Computed values

When the gas-phase protolysis Pt(CH3O)(CH3)(CO)2 + CH3OH → Pt(CH3O)2(CO)2 + CH4 is calculated with r²SCAN-D4//ωB97X-D3(BJ) (remark: the same calculation in ωB97M-V missed its lab check on transition metals' reaction enthalpies), the molar reaction enthalpy Δ_rH at T = 298 K is -18.7 kJ mol⁻¹.